Calculated properties

Ba4SrAu2S4O4 [Immm]; GW (G₀W₀@r2SCAN); calculated bandgap 2.21 eV
cubic AlCoTi2 [F-43m, #216]; LDA; calculated bandgap 0.00 eV
HgCdS2 [Cm]; BEEF-vdW; calculated bandgap 0.27 eV
ε-diindium trisulfide, +0.5% (10-10) biaxial strain; mTASK; calculated bandgap 1.85 eV; vs measured: unstrained In2S3 (I41/amd): band gap = 2.1 eV
monoclinic NiPtTe4 [C2/m, #12]; HISS+SOC; calculated bandgap 0.00 eV
orthorhombic BaMg2Zn2 [Cmmm, #65]; HSE12s; calculated bandgap 0.00 eV
tetragonal ordered GaMo0.5W0.5O4F [P-4m2, #115], uniaxially strained by +1.6% along [100], zero transverse strain; HSE06; calculated bandgap 4.79 eV
rhombohedral BrH3S [R3m, #160], +3% [1-100] uniaxial strain; DD-r2SCANH; calculated bandgap 6.78 eV